formula; space group; case; functional; result; observed
HZO (HfZrO4); P2_1/m; -; DFT-PBEsol; "crystallographic density D_x 4.451 g/cc; average nearest-neighbor distance ⟨d_NN⟩ 1.983 angstrom; cell length a 6.457 angstrom; unit-cell edge length b 3.992 angstrom; c-axis length 9.661 angstrom; β (conventional cell) 90.00 deg"; -
half-Heusler ZrRhBi; -; under biaxial strain of +2% in the (001) plane; DFT-r2SCAN; "crystallographic density D_x 9.954 g/cc; average nearest-neighbor distance ⟨d_NN⟩ 2.796 angstrom; minimum distance from Rh to its nearest neighbors 2.796 angstrom; longest Rh–neighbour distance in the first coordination sphere 2.796 angstrom; out-of-plane strain normal to (001) -1.663 %"; -
L12 Pt3Al; -; under biaxial strain of -2.4% in the (001) plane; DFT-r2SCAN; "crystallographic density D_x 17.70 g/cc; average nearest-neighbor distance ⟨d_NN⟩ 2.684 angstrom; minimum distance from Pt to its nearest neighbors 2.684 angstrom; longest Pt–neighbour distance in the first coordination sphere 2.752 angstrom; out-of-plane strain normal to (001) 2.507 %"; unstrained Pt3Al (phase not stated): density = 17.453 g/cm³ (X-ray)
AsSeBr; P3m1; -; rev-vdW-DF2; "crystallographic density D_x 5.020 g/cc; average nearest-neighbor distance ⟨d_NN⟩ 2.699 angstrom; cell length a 3.787 angstrom; c-axis length 6.228 angstrom; average Br-site bond length (3 nearest neighbors) 2.855 angstrom"; -